Calculated properties

Crystal; Symmetry; Theory; Remark; Result
Sc4CN3; Pm-3m, no. 221; r2SCAN; -; B_0 198 GPa
Cs2K3O (114); Immm, no. 71; PBEsol; perhaps lowered by a distortion; surface energy γ 0.07 J/m2